We ran HSE06@PBE on Au₆AsPS₆ (space group R3) and found that its calculated band gap is 2.14 eV. We ran SevenNet-0 (machine-learned potential) on Zn₃AlPd₂Pt₂ (space group Fmm2) (remark: doubtful: it relaxed to a cell whose proportions differ from the given one's by over 8%) and found that its formation energy is -0.67 eV/atom. We ran DFT (LDA) on the (11-20) surface of InGaSbAs (space group R3m) (8.6 Å film) (remark: doubtful: it includes the strain energy of another functional's geometry) and found that its surface energy is 0.63 J/m2. We ran rev-vdW-DF2 on Te₈I (space group P1) (pair arrangement: intermediate) (remark: doubtful: the cells may differ in a second way, such as a distortion that only some of them made, so their differences needn't come from the stated change) and found that its interaction energy of the pair (negative for attraction) is -0.357 eV. When LuNaO₂(001) (space group I4₁/amd) (film thickness 7.5 Å) is calculated with PW91, the electron affinity is 1.58 eV. When the (11-20) surface of ScNbCo2Sb2 (space group R3m) (8.3 Å film) is calculated with DFT (LDA), the mean distance to the nearest neighbour is 2.429 Å, the distance between the film's outermost nuclei is 6.658 Å and the shortest distance between two atoms is 2.301 Å. When an ultrathin sheet of BiSbSe₂Te (space group R3m) (1L nanosheet) is calculated with hybrid DFT (HSE06) (remark: doubtful), the ionization energy is 6.02 eV. We ran DFT-PBEsol on CdZnO2 (space group P3m1) and found that its lattice constant a is 3.373 Å, its lattice constant c is 5.631 Å, its density is 6.279 g/cm³, its mean distance to the nearest neighbour is 2.016 Å and its shortest distance between two atoms is 1.938 Å. When an ultrathin sheet of ordered WS₀.₅Se₁.₅ (space group Pmn2₁) (3 monolayers) is calculated with PBE+D3(BJ) (remark: doubtful), the ionization energy is 5.23 eV. We ran DFT-PBE on Li₄GeS₃O (space group Cmc2₁) and found that its static dielectric constant is 11.1. We ran DFT-PBEsol on ordered In₀.₂₅Ga₀.₅Sc₀.₂₅N (space group P4̄2m) and found that its lattice constant a is 4.660 Å, its lattice constant c is 4.798 Å, its density is 5.661 g/cm³, its mean distance to the nearest neighbour is 2.006 Å and its mean distance from In to its 4 nearest neighbours is 2.141 Å. We ran DFT (r2SCAN) on the (11-20) surface of TiNb3C2N2 (space group P-6m2) (4.6 Å film) and found that its work function is 3.82 eV.